First-principles data

compound & symmetry & system & theory & remark & formation enthalpy [eV atom⁻¹] \\
\hline
monoclinic W$_{3}$Se$_{5}$S & Cm & - & LDA & doubtful: it includes the strain energy of another functional's geometry & -0.7 \\
tetragonal RbTl$_{4}$AgO$_{2}$S & P4/mmm & - & r2SCAN & - & -0.5 \\
tetragonal Cs$_{2}$ZnCl$_{5}$ & P4/mmm & - & LDA & - & -1.7 \\
trigonal Ge$_{2}$Bi$_{2}$Se$_{5}$ & P$\bar{3}$m1 & - & rSCAN & doubtful: it includes the strain energy of another functional's geometry & -0.3 \\
monoclinic V$_{2}$CuGa & P2$_{1}$/m & - & HSE06 & doubtful: it includes the strain energy of another functional's geometry & -0.2 \\
BaGa & I4/mmm & - & SevenNet-0 (machine-learned potential) & - & -0.4 \\
tetragonal Hf$_{2}$SiAsTe$_{2}$ & P$\bar{4}$m2 & - & rVV10 & - & -0.6 \\
FrAgSnCl4F2 & C2 & - & PET-MAD-S 1.6+D3(BJ) (machine-learned potential) & - & -1.8 \\
triclinic Pb$_{3}$TeSeBr$_{2}$ & P$\bar{1}$ & - & r2SCAN & - & -0.8 \\
monoclinic Sc$_{6}$S$_{5}$ & C2/m & - & r2SCAN+D3(BJ) & - & -2.1 \\
Hf2O & Pnnm & - & vdW-DF-cx & doubtful: it includes the strain energy of another functional's geometry & -1.9 \\
rhombohedral RbHoS$_{2}$ & R$\bar{3}$m & - & PBEsol & not the ground state & -1.8 \\
monoclinic WMoSSe$_{3}$ & P2$_{1}$/m & 2D form, 1 layer & r2SCAN+D3(BJ) & - & -0.7 \\
tetragonal Sc$_{3}$Cu$_{2}$Al & P4/mmm & - & vdW-DF3-opt2 & doubtful: it includes the strain energy of another functional's geometry & -0.4 \\
Mg3RhCu2In3 & P-62m & - & r2SCAN & - & -0.2 \\
tetragonal Ta$_{3}$V$_{2}$C$_{5}$ & I4/mmm & - & PBEsol & - & -0.6 \\
monoclinic Tl$_{2}$HSBr & P2$_{1}$/m & - & r2SCAN+rVV10+SOC & doubtful: it includes the strain energy of another functional's geometry & -0.6 \\
rhombohedral Ca$_{3}$TaNb$_{3}$N$_{8}$ & R$\bar{3}$m & - & r2SCAN & - & -1.3 \\
AlB2N2P & I-4m2 & - & MACE-MPA-0 (machine-learned potential) & - & -0.6 \\
orthorhombic Ta$_{4}$Mo$_{3}$Ir & Pmmm & - & r2SCAN+SOC & - & -0.4 \\
tetragonal Mn$_{2}$Co$_{4}$PdPtNi$_{8}$ & I$\bar{4}$2m & - & r2SCAN-L & doubtful: it includes the strain energy of another functional's geometry & 0.0 \\
tetragonal Pb$_{5}$S$_{4}$Se & I4/m & - & r2SCAN & - & -0.7 \\
tetragonal Zr$_{4}$Pd$_{4}$In$_{2}$BiSb & I$\bar{4}$ & - & PET-OMAD-S (machine-learned potential) & - & -0.7 \\
Cu8Sn3 & C2/m & - & HSE06 & - & 0.0 \\
monoclinic In$_{2}$AlTe$_{3}$ & C2/m & - & SevenNet-l3i5+D3(BJ) (machine-learned potential) & - & -0.3 \\
KCrOsO6 & P312 & - & LDA & not the ground state; doubtful: it includes the strain energy of another functional's geometry & -1.8 \\
orthorhombic W$_{6}$Mo & Fmmm & - & PBEsol & - & 0.0 \\
CdAl4Sb4S & R3m & - & r2SCAN & - & -0.4 \\
tetragonal BaGaAlS$_{4}$ & P4/nbm & - & PBEsol+D3 & doubtful: it includes the strain energy of another functional's geometry & -1.4 \\
Pb6S5Te & C2/m & - & r2SCAN+SOC & doubtful: it includes the strain energy of another functional's geometry & -0.5 \\
rhombohedral BaPb$_{2}$Sc$_{4}$O$_{9}$ & R$\bar{3}$m & - & r2SCAN & - & -3.1 \\
monoclinic Mg$_{5}$YAg$_{6}$ & P2/m & - & HSE06 & - & -0.2 \\